Computed values

According to PET-OMat-S (machine-learned potential), the (100) surface of SrZn2Sn2 (P21/m) (9.4 Å film) has a surface energy of 0.48 J/m2. At the r2SCAN level, the (110) surface of η-Mn3N2 (I4/mmm) (7.9 Å film) (remark: not the ground state) shows a surface energy of 1.01 J/m2. At the HSE12s level, a NiCu5(11-20) slab (P-3m1, trigonal) (3.8 Å film) (remark: doubtful: it includes the strain energy of another functional's geometry) shows a surface energy of 1.34 J/m2. At the AM05 level, a La3NPSb(110) slab (P21/m, monoclinic) (11.5 Å film) (remark: doubtful: it includes the strain energy of another functional's geometry) shows a surface energy of 0.79 J/m2. At the r2SCAN+rVV10 level, a SrCuCo2F8(100) slab (Cmmm, orthorhombic) (10.2 Å film) shows a surface energy of 0.72 J/m2. According to BEEF-vdW, a Hf2NbGa(110) slab (P4/mmm, tetragonal) (9.7 Å film) (remark: doubtful: it includes the strain energy of another functional's geometry) has a surface energy of 1.89 J/m2. At the r2SCAN+SOC level, a PtAg2(10-11) slab (P-3m1, trigonal) (4.6 Å film) (remark: doubtful: it includes the strain energy of another functional's geometry) shows a surface energy of 1.49 J/m2. According to HSE12s, the (110) surface of Fe3Ni8 (C2/m) (9.5 Å film) (remark: doubtful: it includes the strain energy of another functional's geometry) has a surface energy of 1.35 J/m2. According to LDA, the (10-11) surface of CaMg3 (P63/mmc) (11.8 Å film) (remark: doubtful: it includes the strain energy of another functional's geometry) has a surface energy of 0.75 J/m2. At the SevenNet-l3i5 (machine-learned potential) level, an AuAg3(001) slab (Cmcm, orthorhombic) (9.4 Å film) shows a surface energy of 0.68 J/m2. According to r2SCAN, a MgZnGa(010) slab (C2/m, monoclinic) (8.5 Å film) has a surface energy of 0.90 J/m2. According to PBEsol, a TiCrC(11-20) slab (R3m, rhombohedral) (7.4 Å film) has a surface energy of 3.17 J/m2. At the HSE06 level, a Ti5MoRu4(110) slab (P4/mmm, tetragonal) (8.6 Å film) (remark: doubtful: it includes the strain energy of another functional's geometry) shows a surface energy of 2.92 J/m2. According to HSE12, a Sn2HgBi2(001) slab (P-1, triclinic) (17.2 Å film) (remark: doubtful: it includes the strain energy of another functional's geometry) has a surface energy of 0.38 J/m2. According to MACE-MPA-0 (machine-learned potential), a Hf4MoPd(110) slab (P4/mmm, tetragonal) (4.7 Å film) has a surface energy of 1.65 J/m2. According to r2SCAN, an ordered CdSn0.5Ge0.5As2(100) slab (I-4, tetragonal) (15.1 Å film) has a surface energy of 0.66 J/m2. According to r2SCAN+rVV10, a Cs2PdTe2(100) slab (Immm, orthorhombic) (4.1 Å film) has a surface energy of 0.52 J/m2. At the PBEsol level, the (110) surface of TiNb3 (Fm-3m) (4.6 Å film) shows a surface energy of 2.17 J/m2. According to PET-OMat-S (machine-learned potential), a Pd4AuZn5(110) slab (P4/mmm, tetragonal) (4.1 Å film) has a surface energy of 1.10 J/m2. At the HSE03 level, an ordered Ba0.5Sr0.5Te(10-10) slab (R-3m, rhombohedral) (8.3 Å film) (remark: doubtful: it includes the strain energy of another functional's geometry) shows a surface energy of 0.70 J/m2. At the HSE06 level, a BaCo2Si2(101) slab (I4/mmm, tetragonal) (11.1 Å film) (remark: doubtful: it includes the strain energy of another functional's geometry) shows a surface energy of 1.51 J/m2. At the HSE06 level, a Hf2CuGe(100) slab (P21/m, monoclinic) (9.9 Å film) (remark: doubtful: it includes the strain energy of another functional's geometry) shows a surface energy of 1.76 J/m2. According to PBEsol, a Ti3C2N(010) slab (Immm, orthorhombic) (6.4 Å film) has a surface energy of 1.74 J/m2. At the r2SCAN+D3(BJ)-ATM level, the (11-20) surface of Ra2AsI (R-3m) (9.8 Å film) shows a surface energy of 0.57 J/m2.